Calculated properties

revPBE+D3(BJ) run on CsPbSnI5 (Fmmm, #69), +1% uniaxial strain along [010], other dimensions held finished: calculated smallest direct gap = 1.702 eV
PET-OMAD-S (machine-learned potential) run on InGa3As4 (P-43m) finished: formation energy = -0.27 eV/atom
SevenNet-0 (machine-learned potential) run on cesium silver iron chloride (P4/mmm, #123) finished: formation energy = -1.29 eV/atom
AM05 run on MgCdZn2S4 (P3m1, #156), +1.5% biaxial strain in the (0001) plane finished: calculated smallest direct gap = 1.670 eV
DFT (PBE) run on Zr2Se3S, free-standing 2D crystal, -1.5% biaxial strain in its plane (remark: doubtful: the gap is so narrow that the bands may be inverted) finished: hole mass (harmonic mean over directions) = 0.171 m_e
PBE+D3(BJ) run on InGa3Te4 (P3m1, #156), +0.8% biaxial strain in the (0001) plane finished: strain normal to the (0001) plane = -0.566 %
DFT (PBEsol) run on tantalum arsenide (P-6m2, #187) finished: density of states within about 0.2 eV of the Fermi level = 0.142 states/eV per atom
rev-vdW-DF2 run on Cd2ZnF6 (Immm), at 12 GPa finished: lattice constant a = 3.670 Å, lattice constant b = 5.182 Å, lattice constant c = 10.80 Å, density = 6.532 g/cm³, mean distance to the nearest neighbour = 2.169 Å, shortest distance from F to its first shell of neighbours = 2.123 Å
DFT (PBEsol) run on RuAl2 (I4/mmm, #139), +0.5% biaxial strain in the (001) plane finished: lowest optical phonon at the zone centre (negative if imaginary) = 250.6 cm⁻¹
DFT (r2SCAN) run on wurtzite-stannite MgCu2SiSe4 finished: hole mass (harmonic mean over directions) = 0.529 m_e
MACE-MPA-0 (machine-learned potential) run on BiRuO3 (R3c, #161), -1% biaxial strain in the (11-20) plane finished: volume = 12.7 Å³/atom
DFT (PBE) run on GeSiO4 (P6_3mc, #186) finished: formation energy = -2.14 eV/atom
DFT-LDA run on CaSbO3 (Pm-3m, #221) finished: volume = 14.1 Å³/atom
DFT (PBEsol) run on LaYAl2O6 (I-42m, #121) finished: mean electron effective mass = 0.63 m_e
DFT (r2SCAN) run on HfZr4O10 (R-3m, #166), at 15 GPa finished: hole mass (harmonic mean over directions) = 0.711 m_e
SevenNet-0 (machine-learned potential) run on Ag2NiSn (Pmm2) (remark: without LO-TO splitting) finished: highest zone-center phonon frequency = 181 cm-1
GW (G0W0 from PBEsol) run on Ga2Al2P3As (Amm2, #38) finished: calculated band gap = 2.01 eV
DFT (PBE) run on Ga2AlNP2 (Imm2, #44), at 10 GPa finished: volume = 15.7 Å³/atom
DFT (PBEsol) run on ScIn2N3 (P3m1, #156) finished: mean electron effective mass = 0.13 m_e
DFT (PBE) run on InGa4AlP6 (P3m1, #156) finished: density = 3.859 g/cm³, mean distance to the nearest neighbour = 2.401 Å, lattice constant a = 3.933 Å, lattice constant c = 19.48 Å, mean distance from the P site to its 4 nearest neighbours = 2.419 Å
PBE+D3(BJ) run on zinc germanium nitride (R3m, #160) finished: shear modulus (Hill average) = 76.00 GPa, Young's modulus (Hill average) = 196.1 GPa, elastic constant C11 = 274.2 GPa, elastic constant C12 = 113.1 GPa, elastic constant C13 = 78.81 GPa, elastic constant C33 = 309.8 GPa
SevenNet-l3i5+D3(BJ) (machine-learned potential) run on HfZrGe2O8 (I-4, #82) (remark: without LO-TO splitting) finished: highest zone-center phonon frequency = 762 cm-1
DFT (PBE) run on lanthanum yttrium oxide (P3m1, #156), -1.2% biaxial strain in the (0001) plane finished: energy relative to the unstrained cell = 3.677 meV/atom, mean in-plane stress, positive in tension = -3.127 GPa
hybrid DFT (HSE06) run on PbBi2TiO6 (R3) finished: calculated band gap = 2.90 eV